Q: What does r²SCAN give for Ga2NiY (space group Cmcm) (spin-orbit: if heavy)?
A: The phonon-limited resistivity at 300 K along the best direction in r2SCAN, with any correction for spin-orbit coupling is 15.52 μΩ cm, the ratio of the highest to the lowest resistivity by direction in r2SCAN, with any correction for spin-orbit coupling is 2.18, the phonon-limited resistivity at 77 K by Ziman's formula in r2SCAN, with any correction for spin-orbit coupling is 3.85 μΩ cm, the rise of the phonon-limited resistivity with temperature at 300 K in r2SCAN, with any correction for spin-orbit coupling is 0.357 % per K, the Drude lifetime of the electrons at 300 K in r2SCAN, with any correction for spin-orbit coupling is 13.4 fs and the plasma energy in r2SCAN, with any correction for spin-orbit coupling is 4.00 eV.

Q: What does r²SCAN give for rocksalt CZr (spin-orbit: if heavy)?
A: The phonon-limited resistivity at 300 K along the best direction in r2SCAN, with any correction for spin-orbit coupling is 18.22 μΩ cm, the ratio of the highest to the lowest resistivity by direction in r2SCAN, with any correction for spin-orbit coupling is 1.00, the phonon-limited resistivity at 77 K by Ziman's formula in r2SCAN, with any correction for spin-orbit coupling is 0.92 μΩ cm, the rise of the phonon-limited resistivity with temperature at 300 K is 0.504 % per K, the Drude lifetime of the electrons at 300 K in r2SCAN, with any correction for spin-orbit coupling is 25.9 fs and the plasma energy in r2SCAN, with any correction for spin-orbit coupling is 3.22 eV.

Q: What does r²SCAN give for Be2CoNi (space group P4/mmm) (spin-orbit: if heavy)?
A: The phonon-limited resistivity at 300 K along the best direction in r2SCAN, with any correction for spin-orbit coupling is 4.51 μΩ cm, the ratio of the highest to the lowest resistivity by direction in r2SCAN, with any correction for spin-orbit coupling is 1.36, the phonon-limited resistivity at 77 K by Ziman's formula in r2SCAN, with any correction for spin-orbit coupling is 0.40 μΩ cm, the rise of the phonon-limited resistivity with temperature at 300 K in r2SCAN, with any correction for spin-orbit coupling is 0.435 % per K, the Drude lifetime of the electrons at 300 K in r2SCAN, with any correction for spin-orbit coupling is 31.3 fs and the plasma energy in r2SCAN, with any correction for spin-orbit coupling is 5.62 eV.

Task: estimate the r²SCAN result for C2MoSc (space group P6_3/mmc) (spin-orbit: if heavy).
Answer: phonon-limited resistivity at 300 K along the best direction in r2SCAN, with any correction for spin-orbit coupling 92.02 μΩ cm, ratio of the highest to the lowest resistivity by direction in r2SCAN, with any correction for spin-orbit coupling 2.39, phonon-limited resistivity at 77 K by Ziman's formula 14.18 μΩ cm, rise of the phonon-limited resistivity with temperature at 300 K in r2SCAN, with any correction for spin-orbit coupling 0.414 % per K, Drude lifetime of the electrons at 300 K in r2SCAN, with any correction for spin-orbit coupling 2.2 fs and plasma energy in r2SCAN, with any correction for spin-orbit coupling 4.41 eV

Task: estimate the r²SCAN result for BeB7P8 (space group F-43m) (spin-orbit: if heavy).
Answer: phonon-limited resistivity at 300 K along the best direction in r2SCAN, with any correction for spin-orbit coupling 29.14 μΩ cm, ratio of the highest to the lowest resistivity by direction in r2SCAN, with any correction for spin-orbit coupling 1.00, phonon-limited resistivity at 77 K by Ziman's formula in r2SCAN, with any correction for spin-orbit coupling 1.66 μΩ cm, rise of the phonon-limited resistivity with temperature at 300 K in r2SCAN, with any correction for spin-orbit coupling 0.563 % per K, Drude lifetime of the electrons at 300 K in r2SCAN, with any correction for spin-orbit coupling 13.2 fs and plasma energy in r2SCAN, with any correction for spin-orbit coupling 3.57 eV

Task: estimate the r²SCAN result for LiY2AlB8 (space group Amm2) (spin-orbit: if heavy).
Answer: phonon-limited resistivity at 300 K along the best direction in r2SCAN, with any correction for spin-orbit coupling 4.99 μΩ cm, ratio of the highest to the lowest resistivity by direction in r2SCAN, with any correction for spin-orbit coupling 5.75, phonon-limited resistivity at 77 K by Ziman's formula in r2SCAN, with any correction for spin-orbit coupling 0.42 μΩ cm, rise of the phonon-limited resistivity with temperature at 300 K 0.573 % per K, Drude lifetime of the electrons at 300 K in r2SCAN, with any correction for spin-orbit coupling 22.7 fs and plasma energy in r2SCAN, with any correction for spin-orbit coupling 4.54 eV

Task: estimate the r²SCAN result for S4Sc3 (space group I4/mmm).
Answer: phonon-limited resistivity at 300 K along the best direction in r2SCAN, with any correction for spin-orbit coupling 24.32 μΩ cm

Task: estimate the r²SCAN result for B4ScTi (space group P6/mmm) (spin-orbit: if heavy).
Answer: phonon-limited resistivity at 300 K along the best direction in r2SCAN, with any correction for spin-orbit coupling 6.76 μΩ cm, ratio of the highest to the lowest resistivity by direction in r2SCAN, with any correction for spin-orbit coupling 1.18, phonon-limited resistivity at 77 K by Ziman's formula in r2SCAN, with any correction for spin-orbit coupling 0.16 μΩ cm, rise of the phonon-limited resistivity with temperature at 300 K in r2SCAN, with any correction for spin-orbit coupling 0.561 % per K, Drude lifetime of the electrons at 300 K in r2SCAN, with any correction for spin-orbit coupling 24.2 fs and plasma energy in r2SCAN, with any correction for spin-orbit coupling 5.33 eV

Q: What does r²SCAN give for BaLaSe2 (space group R-3m) (spin-orbit: if heavy)?
A: The phonon-limited resistivity at 300 K along the best direction in r2SCAN, with any correction for spin-orbit coupling is 26.95 μΩ cm, the ratio of the highest to the lowest resistivity by direction in r2SCAN, with any correction for spin-orbit coupling is 1.05, the phonon-limited resistivity at 77 K by Ziman's formula in r2SCAN, with any correction for spin-orbit coupling is 5.40 μΩ cm, the rise of the phonon-limited resistivity with temperature at 300 K in r2SCAN, with any correction for spin-orbit coupling is 0.347 % per K, the Drude lifetime of the electrons at 300 K in r2SCAN, with any correction for spin-orbit coupling is 11.9 fs and the plasma energy in r2SCAN, with any correction for spin-orbit coupling is 3.84 eV.

Task: estimate the r²SCAN result for Ga3La3PdSi2 (space group P-62m) (spin-orbit: if heavy).
Answer: phonon-limited resistivity at 300 K along the best direction in r2SCAN, with any correction for spin-orbit coupling 99.82 μΩ cm, ratio of the highest to the lowest resistivity by direction in r2SCAN, with any correction for spin-orbit coupling 1.75, phonon-limited resistivity at 77 K by Ziman's formula in r2SCAN, with any correction for spin-orbit coupling 27.00 μΩ cm, rise of the phonon-limited resistivity with temperature at 300 K in r2SCAN, with any correction for spin-orbit coupling 0.351 % per K, Drude lifetime of the electrons at 300 K 5.6 fs and plasma energy in r2SCAN 2.49 eV